As measured, KFe3(SO4)2(OH)6 (R-3m) has a refractive index of 1.82 (jarosite, at 589 nm, mineral) and a size of the birefringence of 0.1 (jarosite, at 589 nm). Within r2SCAN+U and HSE06, KFe₃(SO₄)₂(OH)₆ [No. 166] is found to have an ε_inf of 3.09, an ionic dielectric constant ε_ion of 4.91, an index of refraction of 1.76, a birefringence Δn of 0.091, a reflectivity below the band gap of 0.075 and an electronic polarizability αe of 26.1 Å³ per formula unit.
Within HSE06 + spin-orbit coupling, conduction-band electrons in InAlP₂ [No. 115] is found to have a maximum S²σ/τ at 300 K for abs(S) ≥ 100 μV/K of 8.3 ×10¹⁰ W/(m K² s) and a maximum S²σ/τ at 600 K for abs(S) ≥ 100 μV/K of 39 ×10¹⁰ W/(m K² s).